{"formula": "CdHgSeTe", "sg": "P3m1", "xc": "PET-OMat-S (machine-learned potential)", "isotropic shear modulus μ (Hill approximation) [GPa]": 13.86, "E_VRH [GPa]": 36.97, "c11 [GPa]": 57.21, "c12 [GPa]": 30.90, "c13 [GPa]": 23.41, "c33 [GPa]": 63.55}
{"formula": "AlInSe3", "sg": "R32", "xc": "MACE-MPA-0+D3(BJ) (machine-learned potential)", "isotropic shear modulus μ (Hill approximation) [GPa]": 20.43, "E_VRH [GPa]": 55.88, "c11 [GPa]": 105.1, "c12 [GPa]": 64.83, "c13 [GPa]": 47.16, "c33 [GPa]": 106.4}
{"formula": "Co2CdMgO4", "sg": "Pm", "xc": "PET-OMat-S (machine-learned potential)", "remark": "not the ground state", "isotropic shear modulus μ (Hill approximation) [GPa]": 28.66, "E_VRH [GPa]": 79.18}
{"formula": "In4SiO8", "sg": "C2/m", "xc": "MACE-MPA-0 (machine-learned potential)", "isotropic shear modulus μ (Hill approximation) [GPa]": 39.58, "E_VRH [GPa]": 104.5, "polycrystalline Poisson's ratio ν (Hill average)": 0.320, "longitudinal wave velocity of the polycrystalline aggregate [km/s]": 5.093, "polycrystalline shear wave velocity [km/s]": 2.621, "elastic-constant Debye temperature TD [K]": 365.7}
{"formula": "Mn3CdTe4", "sg": "P-3m1", "xc": "MACE-MPA-0 (machine-learned potential)", "isotropic shear modulus μ (Hill approximation) [GPa]": 14.17, "E_VRH [GPa]": 38.27, "c11 [GPa]": 65.09, "c12 [GPa]": 36.95, "c13 [GPa]": 31.62, "c33 [GPa]": 54.64}
{"formula": "AlCoMoTi", "sg": "F-43m", "xc": "EAM (force field)", "isotropic shear modulus μ (Hill approximation) [GPa]": 27.39, "E_VRH [GPa]": 76.23, "c11 [GPa]": 128.7, "c12 [GPa]": 111.1, "c44 [GPa]": 55.73, "polycrystalline Poisson's ratio ν (Hill average)": 0.391}
{"formula": "Ni8PI", "sg": "P-4", "xc": "PET-OMat-S (machine-learned potential)", "isotropic shear modulus μ (Hill approximation) [GPa]": 20.52, "E_VRH [GPa]": 58.77, "c11 [GPa]": 185.3, "c12 [GPa]": 134.5, "c13 [GPa]": 125.9, "c33 [GPa]": 159.8}
{"formula": "Nb2TaC3", "sg": "P-3m1", "xc": "PET-MAD-S 1.6 (machine-learned potential)", "isotropic shear modulus μ (Hill approximation) [GPa]": 130.0, "E_VRH [GPa]": 329.8, "c11 [GPa]": 403.5, "c12 [GPa]": 129.2, "c13 [GPa]": 180.6, "c33 [GPa]": 352.9}
{"formula": "NbTaAg2O6", "sg": "R3", "xc": "SevenNet-l3i5 (machine-learned potential)", "isotropic shear modulus μ (Hill approximation) [GPa]": 22.13, "E_VRH [GPa]": 62.78, "c11 [GPa]": 185.5, "c12 [GPa]": 111.7, "c13 [GPa]": 93.60, "c33 [GPa]": 187.5}
{"formula": "3C-gallium phosphide", "xc": "PBE", "isotropic shear modulus μ (Hill approximation) [GPa]": 51.19, "E_VRH [GPa]": 125.6, "c11 [GPa]": 125.0, "c12 [GPa]": 52.31, "c44 [GPa]": 64.41, "measured": "shear modulus = 56 GPa (polycrystal, 298 K), Young's modulus = 140 GPa, C11 = 141.2 GPa (zincblende, single crystal, 300 K, n-type, 1-8e16 cm-3), C12 = 62 GPa (cubic), C44 = 70.47 GPa (single crystal, 300 K)"}
{"formula": "In3Ga3N4As2", "sg": "Cm", "xc": "PET-OMat-S (machine-learned potential)", "isotropic shear modulus μ (Hill approximation) [GPa]": 45.31, "E_VRH [GPa]": 116.9}
{"formula": "CuAu-ordered GaInP2", "sg": "P-4m2", "xc": "PET-OMAD-S (machine-learned potential)", "isotropic shear modulus μ (Hill approximation) [GPa]": 34.54, "E_VRH [GPa]": 89.11, "c11 [GPa]": 124.2, "c12 [GPa]": 32.04, "c13 [GPa]": 54.87, "c33 [GPa]": 104.8}
{"formula": "AuAgCa2P2", "sg": "P-6m2", "xc": "PET-OMat-S (machine-learned potential)", "isotropic shear modulus μ (Hill approximation) [GPa]": 33.35, "E_VRH [GPa]": 86.02, "c11 [GPa]": 146.4, "c12 [GPa]": 71.05, "c13 [GPa]": 34.71, "c33 [GPa]": 81.53}
{"formula": "CoFeB2", "sg": "P21/m", "xc": "SevenNet-l3i5 (machine-learned potential)", "isotropic shear modulus μ (Hill approximation) [GPa]": 92.83, "E_VRH [GPa]": 248.7, "polycrystalline Poisson's ratio ν (Hill average)": 0.340, "longitudinal wave velocity of the polycrystalline aggregate [km/s]": 7.297, "polycrystalline shear wave velocity [km/s]": 3.595, "elastic-constant Debye temperature TD [K]": 603.8}
{"formula": "ordered CdSe0.5Te0.5", "sg": "R3m", "xc": "Stillinger-Weber (force field)", "isotropic shear modulus μ (Hill approximation) [GPa]": 24.29, "E_VRH [GPa]": 62.25, "c11 [GPa]": 81.58, "c12 [GPa]": 31.40, "c13 [GPa]": 28.66, "c33 [GPa]": 86.05}
{"formula": "Zr3HfC2N2", "sg": "Cm", "xc": "PET-OMAD-S (machine-learned potential)", "isotropic shear modulus μ (Hill approximation) [GPa]": 154.3, "E_VRH [GPa]": 378.8}